Calculated properties

[rMS-RPBEl] AsIn2Sb (space group P4/nmm), S at the As position (S_As), 1 in 8 (remark: doubtful: it includes the strain energy of another functional's geometry): energy of substitution = -0.09 eV